According to PBEsol, tetragonal ZnAgAu2 (P4/mmm) (remark: without LO-TO splitting) has a highest phonon wavenumber at q = 0 (without LO–TO splitting) of 177 1/cm.